Simulation summary

Task: estimate the r²SCAN result for heavily oxygen-doped GaP (F-43m, 1.5×10²¹ dopant atoms/cm³ on 6.25% of the phosphorus sites) (periodic charge-neutral doping, pristine r2SCAN lattice constants, SOC not included) (remark: not checked against measurements).
Answer: shift on doping of the lowest level into which the conduction band edge splits -0.814 eV, spectral weight of the lowest level into which the conduction band edge splits 9 %, shift on doping of the second-lowest level into which the conduction band edge splits 0.102 eV and spectral weight of the second-lowest level into which the conduction band edge splits 85 %